Computed values

Y2RuSi in Amm2, no. 38 by hybrid DFT (HSE06) -> computed band gap 0.00 eV
Fe4SbAs in Imma, no. 74 by DFT (PBEsol) -> computed band gap 0.00 eV
ScRhAu2 in I4/mmm, no. 139 by DFT (r2SCAN) -> computed band gap 0.00 eV
diamond-cubic Ge in Fd-3m by hybrid DFT (HSE06) -> computed band gap 0.69 eV